Simulation summary

- α-cristobalite SiO2(101) slab with 4.9 single Si–OH groups per square nanometer of surface, reaction Zr-O-H* + SiMe3(NMe2) → Zr-O-SiMe3* + HNMe2 (next cycle's ligand exchange; following O-H* + ZrCl4 → O-ZrCl3* + HCl and then O-ZrCl3* + H2O → O-ZrCl2(OH)* + HCl and then O-ZrCl2(OH)* + H2O → O-ZrCl(OH)2* + HCl and then O-ZrCl(OH)2* + H2O → O-Zr(OH)3* + HCl; the grafted Zr is bonded to one O and one OH of the surface), cell area 1.63 nm²: HSE06-D3(BJ)//r2SCAN+rVV10 (remark: r2SCAN+rVV10 missed its lab check on barriers; the barrier may be largely the molecule's release from another site) ΔE‡ relative to the adsorbed reactants 0.49 eV, TS energy relative to isolated reactants -0.37 eV, reverse barrier from the adsorbed products 1.01 eV, effective activation barrier E_eff (maximum height of any state above any preceding state, desorption included) 0.49 eV